DFT results

R3m InGaZnO4(11-20) on P212121 Ag2GeO3(010) by r2SCAN+rVV10 with HSE06 band edges -> valence offset (film less substrate) -0.63 eV, conduction offset (film less substrate) 1.11 eV
a-Al0.5Si0.5O1.5N0.17/4H-SiC by r2SCAN with hybrid band edges (remark: a learned potential made the glass) -> hole barrier 2.636 eV
CrB deposited on ZnO(0001) by DFT-r2SCAN -> interface energy 1.73 J/m²
Pb3Ir on amorphous Al2O3 by DFT-r2SCAN (remark: a learned potential made the glass; this method failed a lab check: effective work function on HfO₂) -> effective work function 4.076 eV
cubic TaN(100)/tetragonal BaTiO3(100) contact by r2SCAN+rVV10 with HSE06 band edges (remark: this method failed a lab check: a barrier's change between two metals on one substrate) -> electron barrier 0.00 eV, hole barrier 3.28 eV
Lu deposited on O-terminated diamond(111) by DFT-r2SCAN -> interface energy -7.60 J/m²
Cs2HgO2(001) on hexagonal MoTe2(0001) by r2SCAN+rVV10 -> work of separation 0.25 J/m², shortest distance across 3.99 Å, interface dipole -1.63 eV
tetragonal MoO2(101) on ScPd3(111) by r2SCAN+rVV10 -> work of separation 2.66 J/m², shortest distance across 2.04 Å